DFT results

1. trigonal MoZrN2 (P-3m1), +2% [1-100] uniaxial strain: PBE average transverse strain -0.450 %
2. trigonal NbBiTe2 (P-3m1): PBE average volume per atom 28 Å³/atom
3. CdZnTe2 (R3m): LDA formation energy -0.4 eV/atom
4. tetragonal MoWO6 (P4/n): PBE lattice parameter a 5.280 angstrom, lattice parameter c 8.154 angstrom, mass per unit volume 5.491 g/cm3, avg. NN distance rNN 1.821 angstrom, distance from tungsten to the closest atom in its first coordination shell 1.749 angstrom, longest W bond length in the first coordination shell 1.915 angstrom